DFT results

Crystal  Space group  System  Theory  Remark  Result
V₂Ru₃  I4/mmm  neutral vanadium vacancy (Vac_V), 25-atom cell, V-rich  PET-OMAD-S (machine-learned potential)  -  formation energy 2.2 eV
NbMoS₂Se₂  Imm2  iodine replacing sulfur (IS) (next to 3 Nb), 25% I  r2SCAN+rVV10  -  lattice constant a 3.365 Å; lattice constant b 26.18 Å; lattice constant c 5.790 Å; mean distance from the doped site to its 3 nearest neighbours 2.820 Å; change in volume per atom 5.167 %
Ga4As3Sb  C2221  -  AM05  -  calculated gap between filled and empty levels 0.101 eV
CoIn₂  Fddd  (100) slab, 5.2 Å film  r²SCAN  -  net magnetic moment 0.4 μB/atom
CaCo₂P₂  P4/nmm  (100) slab, 11.5 Å film  HISS  -  calculated band gap 0.0 eV
Co₄Ga₃Sn  R-3m  neutral cobalt on the gallium site (CoGa) (8-fold site), 32-atom cell, from the pure elements  r2SCAN+rVV10  doubtful: it includes the strain energy of another functional's geometry  formation energy 0.4 eV
mercuric fluoride  Fm-3m  (110) slab, 15.7 Å film  r²SCAN  -  electron affinity 6.1 eV
FeNi2  P-62m  (10-10) surface, 17.6 Å film  HSE12  -  calculated band gap 0.0 eV